First-principles data

PET-OMat-S (machine-learned potential) predicts that SiGe2N4 (P21/m) (ε_biax = +2% in the (010) plane) has an energy relative to the unstrained cell of 12.52 meV/atom and a mean in-plane stress, positive in tension of 8.172 GPa.
GFN1-xTB (tight binding) predicts that titania(B) (C2/m) (ε_biax = -3% in the (001) plane) has an energy relative to the unstrained cell of 19.36 meV/atom and a mean in-plane stress, positive in tension of -10.23 GPa.
PET-OMat-S (machine-learned potential) predicts that Zr3Al3C5 (P63/mmc) ((11-20)-plane biaxial strain: -3.6%, cell clamped out of plane) has an energy relative to the unstrained cell of 50.17 meV/atom and a mean in-plane stress, positive in tension of -19.65 GPa.
PBEsol gives KLaSn2O6 (P4/mmm) ([001] axis strained uniaxially by +2%) an energy relative to the unstrained cell of 3.968 meV/atom and a uniaxial stress, positive in tension of 4.636 GPa.
PET-OMAD-S (machine-learned potential) gives InGa2Al3N6 (Cm) (+1% uniaxial strain along [001]) an energy relative to the unstrained cell of 1.047 meV/atom and a uniaxial stress, positive in tension of 2.953 GPa.
r²SCAN+D4 predicts that Ga2TeSe (P-3m1) ([0001] axis strained uniaxially by -1.2%) has an energy relative to the unstrained cell of 0.333 meV/atom and a uniaxial stress, positive in tension of -0.148 GPa.
PBE predicts that wurtzite cuprous iodide (P63mc) ([0001] axis strained uniaxially by +2%) has an energy relative to the unstrained cell of 1.965 meV/atom and a uniaxial stress, positive in tension of 1.197 GPa.
PET-OMat-S (machine-learned potential) predicts that HfZrVRe3 (P63mc) (+3% biaxial strain in the (0001) plane, other dimensions held) has an energy relative to the unstrained cell of 49.33 meV/atom and a mean in-plane stress, positive in tension of 14.40 GPa.
PET-MAD-S 1.6 (machine-learned potential) gives InGaPAs (R3m) (ε_biax = -1.2% in the (0001) plane) an energy relative to the unstrained cell of 2.959 meV/atom and a mean in-plane stress, positive in tension of -1.647 GPa.
MACE-MPA-0 (machine-learned potential) predicts that gallium(III) arsenide (ε_biax = +1.5% in the (001) plane) has an energy relative to the unstrained cell of 2.730 meV/atom and a mean in-plane stress, positive in tension of 1.205 GPa.
PET-OMat-S (machine-learned potential) predicts that CdZnV2O7 (C2) (ε_biax = +0.75% in the (001) plane) has an energy relative to the unstrained cell of 0.411 meV/atom and a mean in-plane stress, positive in tension of 0.655 GPa.
PBE predicts that ScIn2N3 (Cmc21) (+1% uniaxial strain along [001], other dimensions held) has an energy relative to the unstrained cell of 0.659 meV/atom and a uniaxial stress, positive in tension of 1.796 GPa.
r²SCAN+SOC gives a 2D sheet of gallium monosulfide (strained +1.2% along both in-plane axes) an energy relative to the unstrained cell of 2.817 meV/atom and a mean in-plane stress, positive in tension of 1.300 N/m.
PET-OMat-S+D3(BJ) (machine-learned potential) gives ScIn3N4 (Cm) ((001)-plane biaxial strain: +2.4%, cell clamped out of plane) an energy relative to the unstrained cell of 15.45 meV/atom and a mean in-plane stress, positive in tension of 6.329 GPa.
RPBE predicts that rock-salt YN (Fm-3m) (-1.6% uniaxial strain along [110]) has an energy relative to the unstrained cell of 3.400 meV/atom and a uniaxial stress, positive in tension of -4.619 GPa.
MACE-MPA-0 (machine-learned potential) predicts that PbSn4S5 (I4/mmm) (ε_biax = -0.8% in the (001) plane) has an energy relative to the unstrained cell of 1.382 meV/atom and a mean in-plane stress, positive in tension of -1.102 GPa.
PBE gives PtAuSn8 (C222) (ε_biax = +2.4% in the (010) plane) an energy relative to the unstrained cell of 8.586 meV/atom and a mean in-plane stress, positive in tension of 2.280 GPa.
SevenNet-l3i5 (machine-learned potential) gives Sr2RuNbO6 (I4/m) (-4.5% biaxial strain in the (001) plane, other dimensions held) an energy relative to the unstrained cell of 63.21 meV/atom and a mean in-plane stress, positive in tension of -18.64 GPa.
PET-OMAD-S (machine-learned potential) predicts that SnGe (Pmma) ([100], [010] shear strain component = +0.75%) has an energy relative to the unstrained cell of 0.095 meV/atom and a shear stress of 0.133 GPa.
PBEsol gives Ge3Si3N8 (Cc) ([010], [001] shear strain component = +1.5%) an energy relative to the unstrained cell of 0.787 meV/atom and a shear stress of 1.459 GPa.
PBEsol gives MgZn3O4 (P3m1) ([0001] axis strained uniaxially by +1%) an energy relative to the unstrained cell of 0.443 meV/atom and a uniaxial stress, positive in tension of 1.329 GPa.
rigid-ion Morse (force field) predicts that Mg3Zn2O5 (C2/m) ([001] axis strained uniaxially by +3%) has an energy relative to the unstrained cell of 7.315 meV/atom and a uniaxial stress, positive in tension of 8.469 GPa.
PBE gives Y2InN3 (P-3m1) (+2% uniaxial strain along [0001], other dimensions held) an energy relative to the unstrained cell of 5.062 meV/atom and a uniaxial stress, positive in tension of 5.955 GPa.
EAM (force field) predicts that Ag2Al3 (P-3m1) ([0001] axis strained uniaxially by -4.5%) has an energy relative to the unstrained cell of 11.99 meV/atom and a uniaxial stress, positive in tension of -4.639 GPa.
SevenNet-0+D3(BJ) (machine-learned potential) gives HfTi2VO8 (Cm) ((001)-plane biaxial strain: +3%, cell clamped out of plane) an energy relative to the unstrained cell of 23.29 meV/atom and a mean in-plane stress, positive in tension of 9.052 GPa.
GFN1-xTB (tight binding) gives GeSi2N4 (P21/m) (+1% biaxial strain in the (100) plane) an energy relative to the unstrained cell of 2.247 meV/atom and a mean in-plane stress, positive in tension of 3.072 GPa.
PET-MAD-S 1.6+D3(BJ) (machine-learned potential) gives antimony sulfide bromide (Pnma) ((100)-plane biaxial strain: +2.4%, cell clamped out of plane) an energy relative to the unstrained cell of 5.016 meV/atom and a mean in-plane stress, positive in tension of 1.179 GPa.
PET-OMAD-S (machine-learned potential) predicts that TaNbB2 (Amm2) ([001], [100] shear strain component = +2.25%) has an energy relative to the unstrained cell of 3.049 meV/atom and a shear stress of 3.877 GPa.
PBE gives CdHgSTe (P3m1) (-0.8% biaxial strain in the (0001) plane) an energy relative to the unstrained cell of 0.874 meV/atom and a mean in-plane stress, positive in tension of -0.555 GPa.
r2SCAN predicts that Ta2NbC3 (P-6m2) (-1% uniaxial strain along [0001]) (remark: doubtful: the k-mesh, or the interpolation on it, may be too coarse) has an energy relative to the unstrained cell of 2.074 meV/atom and a uniaxial stress, positive in tension of -5.934 GPa.
PBEsol predicts that SiGe (Pmna) ((001)-plane biaxial strain: -3%, cell clamped out of plane) has an energy relative to the unstrained cell of 24.93 meV/atom and a mean in-plane stress, positive in tension of -6.604 GPa.
PET-OMat-S (machine-learned potential) predicts that AgCu3Ni2Sn2 (Pmm2) (+1.5% strain along the [100] axis, no transverse cell relaxation) has an energy relative to the unstrained cell of 1.697 meV/atom and a uniaxial stress, positive in tension of 2.343 GPa.